Calculated properties

According to GGA-PBE, Fe2Ni2O (Cmmm, #65) has a net magnetic moment μ of 1.49 μB/atom.

According to r²SCAN, Co2NiBi6O18 (P321, #150) has a net magnetic moment μ of 0.11 μB/atom.

At the vdW-DF-cx level, Mn2CrO4 (C2/c) shows a net magnetic moment μ of 0.28 μB/atom. In experiments on Mn2CrO4 (spinel), the saturation moment per atom is 0.154 μB.

At the r2SCAN+rVV10 level, NiPS3 (C2/m, #12) (+1% biaxial strain in the (001) plane) shows a net magnetic moment μ of 0.00 μB/atom.

At the GGA-PBEsol level, CoNi3Cu2Sn2 (Pm, #6) (+2.4% biaxial strain in the (010) plane) shows a net magnetic moment μ of 0.07 μB/atom.

According to DFT-LDA, AgCrSSe (R3m, #160) (+1% uniaxial strain along [0001]) has a net magnetic moment μ of 0.75 μB/atom.

At the GGA-PBE level, RuCuHg2 (P4/mmm, #123) (on the lattice of CoCuHg2) shows a net magnetic moment μ of 0.19 μB/atom.

According to GGA-PBE, VNbS4 (Cmmm, #65) (+1% biaxial strain in the (001) plane) has a net magnetic moment μ of 0.18 μB/atom.